compound	space group	system	method	result
MgIrSn2	Cmcm	+3% uniaxial strain along [001]	PET-OMat-S (machine-learned potential)	energy relative to the unstrained cell 5.803 meV/atom; uniaxial stress, positive in tension 2.956 GPa
Y$_4$ZrN$_5$	#87	-	PET-OMAD-S (machine-learned potential)	formation energy -1.92 eV/atom
MnFe	P-3m1	-	HISS	density of states within about 0.2 eV of the Fermi level 0.536 states/eV per atom
Ti$_3$GeN$_2$	#194	-2.25% biaxial strain in the (11-20) plane, other dimensions held	DFT (r2SCAN)	mean distance to the nearest neighbour 2.161 Å; shortest distance from Ge to its first shell of neighbours 2.633 Å; longest distance from Ge to its first shell of neighbours 3.004 Å
Co$_2$Al$_3$	#139	at 4.5 GPa	TM	volume 11.7 Å³/atom
Sc$_4$Sb$_2$SiP	#164	-	DFT (r2SCAN)	volume 22.4 Å³/atom
Ba$_2$AgLiTe$_2$F$_2$	#115	-	DFT-LDA	hole mass (harmonic mean over directions) 0.477 m_e
HfZrTi$_2$N$_4$	#160	at 3 GPa	DFT (r2SCAN)	theoretical band gap 0.00 eV